Simulation summary

With DFT-PBEsol, we obtain for the (100) face of ordered In0.8Ga0.2Te [#12] (6.2 Å film) a surface energy σ of 0.38 J/m2. Calculations on a neutral tellurium vacancy (site 1 of 6) in a sheet of Bi3SbTe6 (20-atom cell, from the pure elements) with DFT-PBE yield a formation energy of 1.35 eV. Calculations on the (101) face of barium chromium arsenide BaCr2As2 [#139] (11.5 Å film) with DFT-PBE (remark: not the ground state; doubtful: it includes the strain energy of another functional's geometry) yield a surface energy σ of 0.92 J/m2. With SCAN, we obtain for the (010) face of monoclinic sodium hydroxide [#11] (5.1 Å film) an electron affinity of 1.42 eV. With PET-OMat-S (machine-learned potential), we obtain for YSc3Pt4Bi4 intermetallic [#215] an atomic volume of 23.8 Å³ per atom. Calculations on AgBiCrMoO8 [#82] with DFT-PBEsol (remark: doubtful) yield an orientationally averaged effective hole mass (harmonic average) of 5.186 m_0. Calculations on a neutral silicon vacancy (site 1 of 4) in GeSi2N4 [#6] (28-atom cell) with DFT-PBE yield a total spin magnetic moment of the cell of 4 μB and a largest atomic spin magnetic moment of 0.625 μB. With PBE+D3(BJ), we obtain for ordered Sn0.5Si0.5O2 [#113] (remark: doubtful: it includes the strain energy of another functional's geometry) an E_form of -2.10 eV atom⁻¹. Calculations on the (11-20) surface of BAlAsSb [P3m1] (7.5 Å film) with DFT (LDA) (remark: doubtful: it includes the strain energy of another functional's geometry) yield a surface energy σ of 0.24 J/m2. With DFT-PBEsol, we obtain for the (100) surface of RhCuAl4 [I422] (9.0 Å film) (remark: doubtful) a DOS near EF (about ±0.2 eV) of 0.405 states/eV per atom. Calculations on the (110) surface of HfSnS4 [Imma] (7.7 Å film) with HSE06@PBE yield an electron affinity of 4.94 eV. Calculations on vanadium incorporated on the niobium sublattice in Nb2C (diniobium carbide) [#164] (1 in 18) with DFT-PBE yield a DOS near EF (about ±0.4 eV) of 0.518 states/eV per atom. With DFT (LDA), we obtain for chromium incorporated on the nickel sublattice in NiTe2 (nickel ditelluride) [#12] (under -0.75% of biaxial strain in the (10-10) plane, 1 in 8) a DOS near EF (about ±0.4 eV) of 0.518 states/eV per atom, a DOS spin polarization near EF of -0.34 %, a total spin magnetic moment of the cell of 2.789 μB and a largest atomic spin magnetic moment of 2.724 μB. Calculations on neutral antisite gallium on the indium sublattice in ordered In0.5Ga0.5N [#156] (36-atom cell, from the pure elements) with PET-OMat-S (machine-learned potential) yield a formation energy of -1.24 eV. Calculations on the (100) face of indium gallium antimonide InGa2Sb3 [#119] (4.4 Å film) with DFT-r2SCAN yield a surface energy σ of 0.42 J/m2. Calculations on a neutral Al vacancy (next to 6 Al and 6 Cu) in eta2-AlCu [C2/m] (30-atom cell) with DFT-PBE yield an average outward displacement of the defect's nearest neighbors of -0.055 Å and a maximum change in position of a host atom of 0.143 Å.